r2SCAN run on B19 IrW, (111)-oriented surface finished: surface energy γ = 3.22 J/m²
r²SCAN+rVV10 run on lanthanum platinum iodide (La3PtI3) in I4_132, #214, (321)-oriented surface finished: surface energy γ = 0.59 J/m²